(111)-oriented full-Heusler Pd2MgSb surface | r2SCAN+rVV10 | surface energy per unit area 1.2 J/m2
(01-15)-oriented Mg2BaLi2Si2 surface (R-3m) | r2SCAN+rVV10 | surface energy per unit area 0.8 J/m2
CuGe2As3 (Cc) | DFT (PBEsol) | formation energy from the elements 0.0 eV atom⁻¹
Tb2Pt12Si7 (P-3) | r2SCAN meta-GGA | B0 199 GPa